Calculated properties

Calculations on the (10-14) surface of SrGa2Sb2 (R-3m) (ending in Ga over SrSb2) with r2SCAN+rVV10 yield a surface energy of 0.4 J/m². Calculations on the (100) facet of BaGa2O3S (Imm2, No. 44) (top layer Ga2S, then 2 O, from the bulk band edges) with HSE06 yield an ionization potential of 7.2 eV. Calculations on NbCoRuPt (Pmmm, No. 47) with r2SCAN yield a volume of 14 Å³ per atom. Calculations on interstitial H in theta-Al2O3 (C2/m) with HSE06 yield a transition level above valence band (+1/-1) of 4.35 eV and a transition level below conduction band (+1/-1) of 2.23 eV.